Calculated properties

At the PET-OMat-S (machine-learned potential) level, a two-dimensional crystal of ordered GeTe0.5Se0.5 shows an E_mix (reference: GeSe and GeTe sheets of the same type) of 9.331 meV/atom.
At the PET-OMAD-S (machine-learned potential) level, a sheet of Ge4TeSe3 shows an E_mix (reference: GeSe and GeTe sheets of the same type) of 6.826 meV/atom.
At the PET-MAD-S 1.6 (machine-learned potential) level, a sheet of Ge4Te3Se (remark: doubtful: it relaxed to a cell whose proportions differ from the given one's by over 8%) shows an E_mix (reference: GeSe and GeTe sheets of the same type) of 8.359 meV/atom.